{"formula": "Sc2CH2", "sg": "P-3m1", "xc": "rVV10", "formation energy [eV/atom]": -0.69}